DFT results

compound & case & theory & remark & result \\
\hline
clean (100) facet of the cubic polymorph of TaN (distorted structure) & surface Ta atom (bonded to 5 N, and to N of the adsorbate; 0.6 Å below the adsorbate-free surface's top heavy atom) beside intact adsorbed NH3, adsorbed at a surface density of 0.65 × 10¹⁴ per cm² & RPBE ΔSCF on r2SCAN+rVV10 geometries & its lab check passed, but had no case like this; the thin slab distorts; the surface is metastable, as it has a lower form; the slab is probably too thin, so it may be 0.4 eV off; its calibration, in a metal, may not carry over & E$_B$(Ta 4f7/2) (E$_F$ = 0, calibrated to one experimental line) 23.75 eV \\
bare Ta(110) & surface Ta atom (bonded to 10 Ta, and to Cl and W of the adsorbate; 0.2 Å above the adsorbate-free surface's top heavy atom) beside reacted WCl5 (split into ClW (on Ta) and 4 × Cl (on Ta)), coverage 0.81 per nm² & r2SCAN ΔSCF on r2SCAN+rVV10 geometries & its lab check passed, but had no case like this; other products may be lower & E$_B$(Ta 4f7/2) (E$_F$ = 0, calibrated to one experimental line) 22.25 eV; Ta 4f7/2 relative binding energy (substrate line set to zero) 0.69 eV; initial-state component of the Ta 4f7/2 binding energy shift with respect to the substrate line 0.74 eV; core-hole screening contribution to the Ta 4f7/2 BE shift relative to the substrate signal -0.05 eV \\